Ni₆CuInAu₄ (Pmm2) by DFT-PBEsol (remark: doubtful: the cell and its end members may not have kept one structure) → mixing energy relative to Ni₆CuIn₅ and Ni₆CuAu₅ in the Pmm2 structure -35.34 meV per atom